Simulation summary

monoclinic HfO2 in P21/c, Ca on Hf's site next to S on O's site, charge +1, spin 1/2, on the O site with 3 Hf at a mean 2.08 Å, about C1 symmetry, nucleus: O with 1 S at 1.64 Å, 2 Hf at 2.19 to 2.26 Å and 1 Ca at 2.38 Å, 1.64 Å from the atom with the most spin | DFT-HSE06 (remark: this charge is never the stable one) | isotropic ¹⁷O hyperfine coupling a -20.9 MHz | axial ¹⁷O hyperfine coupling b (A∥ = a + 2b) -26.1 MHz | quadrupole coupling eQVzz/h of ¹⁷O -8.28 MHz | field-gradient asymmetry η 0.11 | net spin on the atom (in its Voronoi cell) 0.142 electrons | net s spin on the atom (in its PAW sphere) 0.003 electrons
the second transition state in the aqueous cleavage of the Ge-O bond of Ge(GeH3)(OH)2-OGeH3 (a cluster model of germanium's native oxide) by water, 3 further explicit waters, in pure water, associative path; at this point: Ge-O breaks | B3LYP-D4/C-PCM | Ge-O distance (bond to the leaving group) 2.657 Å | magnitude of the imaginary frequency 88 cm-1
interstitial Ni in amorphous ZnSnO3, charge state +3, averaged over the lowest-energy site in each cell | DFT-r2SCAN (remark: a learned potential made the glass; charge or spin leaves the guest in some cells) | Bader charge of Ni 1.33 e | net spin moment 2 μB
the gas-phase dissociative ionization e⁻ + Fe(chd)(CO)3 → Fe(CO)3 + chd⁺ + 2 e⁻, chd: 1,3-cyclohexadiene | B2GP-PLYP-D3(BJ)//ωB97X-D3(BJ) (remark: not checked against measurements; the double hybrid and the other functionals disagree; spin-contaminated) | thermochemical threshold energy at 0 K 11.84 eV